DFT results

Q: What does transition-state theory on r2SCAN+rVV10 give for the reaction CH3O3S* → CH3* + O3S* at a full inhibitor layer of methanesulfonic acid (bound by MeSO3H → CH3SO3* + ½ H2; 5.9 per nm²) on bare Mo(110) (1.54 nm² cell) (remark: this method missed its lab check on layers' densities and losses; from a constrained structure, not a true saddle; its electronic state is in doubt; other bonds change too; the path was followed in a higher electronic state; the saddle may be that of another motion; with estimated vibrations)?
A: The log10 of the prefactor of the forward reaction in s⁻¹ (250 °C) is 13.5 and the log10 of the rate constant of the forward reaction in s⁻¹ (250 °C) is -0.6.